{"compound": "LaRu2GeP", "space_group": "#107", "method": "r2SCAN+D3(BJ)-ATM", "calculated energy gap [eV]": 0.00}
{"compound": "Cu2Sb", "space_group": "#129", "method": "PBEsol", "electronic density of states near the Fermi level (within about 0.2 eV) [states/eV per atom]": 0.289, "ħω_p (directional average) [eV]": 6.569, "ωp (basal plane) [eV]": 6.848, "c-axis Drude plasma frequency [eV]": 5.974, "bulk resistivity × MFP, directional mean [10⁻¹⁶ Ω m²]": 11.11, "ab-plane ρ × λ [10⁻¹⁶ Ω m²]": 10.63}
{"compound": "CoAlF6", "space_group": "#148", "method": "r2SCAN+SOC", "total magnetic moment per atom [Bohr magnetons per atom]": 0.50}
{"compound": "MnTeF", "space_group": "#156", "method": "rVV10", "remark": "not the ground state", "electronic density of states near the Fermi level (within about 0.2 eV) [states/eV per atom]": 0.376, "avg. Fermi velocity vF [10⁵ m/s]": 4.133, "spin polarization around the Fermi energy [%]": 58.75, "isotropic shear modulus μ (Hill approximation) [GPa]": 7.38, "Young's modulus (Voigt–Reuss–Hill average) [GPa]": 20.68, "stiffness matrix element C11 [GPa]": 70.72}
{"compound": "ZnPbGeO4", "space_group": "#26", "method": "r²SCAN", "formation enthalpy [eV/atom]": -1.07}
{"compound": "Gd3ZrO", "space_group": "P-4m2", "system": "-4.5% uniaxial strain along [001], other dimensions held", "method": "PBEsol", "electronic density of states near the Fermi level (within about 0.4 eV) [states/eV per atom]": 0.992, "highest phonon frequency at q = 0 for the cell used in the calculation [cm⁻¹]": 487.1, "largest local magnetic moment (spin contribution) [Bohr magnetons]": 6.946, "strain-induced change in total energy [meV per atom]": 19.04, "stress along the uniaxial loading direction (positive for tension) [GPa]": -6.724}
{"compound": "Cs2KRbS2", "space_group": "#115", "method": "HSE03+SOC", "calculated energy gap [eV]": 2.62}
{"compound": "Fr2RhF5", "space_group": "P4/mmm", "method": "r²SCAN", "formation enthalpy [eV/atom]": -2.44}